DFT results

crystal & space group & system & method & remark & result \\
\hline
free-standing (110) slab of tetragonal (P42/nmc) ZrO$_2$ with 6 cation layers & - & indexed on a 3.6 × 3.6 × 5.2 Å cell, with 1 HCl taken up on each face per 26 Å² cell & PBEsol on r2SCAN+rVV10 geometries & not checked against measurements; it may have no barrier to the lower form; only metastable & E$_{surf}$ (mean of both faces, relative to the crystal and free HCl at 0 K) 0.78 J m-2; relative energy (references: bulk monoclinic P21/c and free HCl, 0 K) 292.0 meV per cation \\
S vacancy with added H near the interface of amorphous SiO$_2$ on monolayer MoS$_2$ & - & 1.5 Å into the monolayer MoS2 from interface 1 & HSE06+D3(BJ) & one site in one model; a nearby site is lower; a lower state of another sort isn't counted; includes a wider rearrangement of the stack; not checked against measurements & dissociation energy for release of a free H atom, defect charge q = -2 in both initial and final states 2.51 eV \\
h-BN-like ZnO with 12.5% In and 6.25% compensating vacancies on the cation sublattice, constrained to be planar & - & stress-free, one quasi-random Zn39In6O48 cell & r2SCAN+rVV10 & not checked against measurements & cell parameter a 3.440 Å; lattice constant c 4.515 Å \\
Ir1 Si1 & #62 & V_Ir–Ar complex, Ar next to 1 Ir and 5 Si, host Si displaced off the lattice sites & r²SCAN & - & minimum Ar-Ir distance 2.29 Å; minimum Ar-Si distance 2.60 Å; Ar offset from the closest perfect-lattice Ir position (a vacancy) 1.03 Å; off-centre distance of Ar from the nearest Si vacancy site 1.5 Å \\
amorphous In-Ga-Zn oxide (In:Ga:Zn = 1:4:1) & - & In atom (bonded to 5 O; 3.70 Å from the defect) at an O vacancy holding one H (charge -1; as H on metal; the missing O was bonded to 1 In and 2 Ga; nearest metals In at 1.7 Å, Ga at 1.9 Å, Ga at 1.9 Å, Ga at 3.2 Å and Ga at 3.6 Å) & LAK on r2SCAN geometries & such values missed their lab check, which had only other elements; a learned potential made the glass; metals trap two of the electrons, and in HSE06 such forms are almost never as stable as charge +1 & C_Q (e²qQ/h) of ¹¹⁵In -248 MHz \\
(Zn, Zr)-codoped w-AlN with Zn on 16.7% and Zr on 16.7% of cation sites & - & (0001) film at 0% biaxial strain, one quasi-random Al32Zn8Zr8N48 cell, uniform polarization reversal through the layered hexagonal structure & r2SCAN+rVV10 & - & V‡ per cation site 20.85 Å3; c/a ratio at the saddle point 1.442; computed E$_g$ (at the transition state) 1.07 eV \\
hydroxylated (0001) surface of wurtzite ZnO with 5.6 bridging OH groups per nm² & - & surface O atom (bonded to H and Zn, and to Zn of the adsorbate; donating an H bond to O; 0.6 Å above the adsorbate-free surface's top heavy atom) beside intact adsorbed ZnEt2, coverage 0.92 per nm² & r2SCAN on r2SCAN+rVV10 geometries & the slab has an unscreened polarization field; at best metastable, as a reacted form is lower; a bond of the surface opens & ground-state Bader charge of O -1.30 e; Q$_{Bader}$ of O (final state, incl. core-hole charge) -0.82 e \\
α-cristobalite SiO$_2$(101) surface with 4.9 F atoms per nm² & - & one impact of a neutral 50 eV Ar atom, incident along the normal, on a line that passes 0.67 Å from F 0.9 Å above the top and 1.21 Å from Si 0.6 Å below the top, slab at 0 K, at the moment of the greatest force on the projectile & r2SCAN molecular dynamics & one trajectory, not a mean & F$_{projectile}$ 45.5 eV/Å; distance between the projectile and the nearest F atom 1.40 Å; depth of the impinging particle referenced to the topmost atom of the host (positive downwards) -1.82 Å; kinetic energy of the projectile 27.37 eV \\
bare rhodium (111) substrate & - & band of the bend of CH bonded to two C and Ru (mixed with the C-C stretch of CH bonded to two C and Ru; the 3rd highest in wavenumber of 6 such; 2 modes per cell) at the reacting site after the step RuCp2 → Ru(C5H5)* + C5H5*, 1.0 nm² cell & r2SCAN+rVV10 & the product may have lower forms & fraction of the band's vibrational character from the assigned motion 75 % \\
V_N–Cd_B pair in isolated 1L h-BN & - & - & HSE06 & such sites, shapes and spins missed their lab check & net magnetic moment from spin at q = -1 1 Bohr magnetons; minimum Cd–N distance for defect charge -1 2.15 Å; Bader (QTAIM) charge of the Cd atom, q = -1 0.59 e; net magnetic moment from spin at q = -2 0.0 Bohr magnetons; minimum Cd–N distance for defect charge -2 2.26 Å; Bader (QTAIM) charge of the Cd atom, q = -2 0.20 e \\
surface reaction CNH_ads → NH_ads + C$_{ads}$ at the Al/Co-terminated (110) surface of CoAl & - & - & harmonic transition-state theory on RPBE//rev-vdW-DF2 & - & log10 of the reverse rate coefficient in s⁻¹ per surface site at 300 °C, for unit coverages of the reacting species 0.2 \\
amorphous In-Ga oxide (In:Ga = 2:1) & - & Ga atom (bonded to 4 O; 3.12 Å from the defect) at an O vacancy holding one H (charge -1; as H on metal; the missing O was bonded to 2 In and 1 Ga; nearest metals Ga at 1.6 Å, In at 1.9 Å, In at 2.4 Å, In at 3.1 Å and Ga at 3.1 Å) & LAK on r2SCAN geometries & such values missed their lab check; a learned potential made the glass; metals trap two of the electrons, and in HSE06 such forms are almost never as stable as charge +1 & ⁷¹Ga quadrupole coupling C_Q (eQV_zz/h) -16.9 MHz \\
tetragonal (P42/nmc) ZrO2 with N on 3.12% of the anion sites and Cl on 3.12% of the anion sites & - & stress-free, Zr32O60N2Cl2 cell & r2SCAN+rVV10 & this method missed its lab check; the tetragonal cell is distorted, and is tetragonal only on average; linear only in small fields; functionals disagree widely & mean strain-clamped static permittivity, electronic plus ionic 98.0; smallest principal component of the clamped static dielectric tensor 20.6; middle principal static relative permittivity at fixed strain 52.1; maximum principal static dielectric constant, strain-clamped 221.3 \\
an N dangling bond (backed by three Ga) with added F near the interface of Al2O3 on GaN(0001) & - & 1.3 Å into the GaN from interface 2, the N face, (000-1), of GaN against Al2O3 & TASK & one site in one model; a lower structure may be missing; the passivant doesn't stay bonded at the defect; the defect moves or rebonds away from this site; its depth differs with its charge; the same calculation in HSE06 missed its lab check & thermodynamic charge transition level ε(-1/-2) referenced to the GaN valence band maximum 1.43 eV \\
diamond cubic Si & Fd-3m & Ge on Si's site next to Te on Si's site, net spin 1 μB at charge +1 and 0 μB at charge 0 & HSE06 & depends on the cell's size; from an extrapolated curve; such barriers missed their lab check, and real ones can be far lower & height of the crossing point above the initial-state minimum in the configuration coordinate diagram, electron capture at q = +1 0.33 eV \\
Ni3 Si1 & #221 & Rh diffusion by exchange with a vacancy, on Ni's site, paired with a vacancy of Ni, rich limits set by the pure elements or spontaneous vacancies, ignoring other compounds & PBEsol on r2SCAN geometries & the same calculation in r2SCAN missed its lab check; an upper bound; diffusion in real samples may be far faster & activation energy of diffusion with equilibrium vacancies, Ni-rich 2.83 eV; activation energy of diffusion with equilibrium vacancies, Si-rich 2.12 eV \\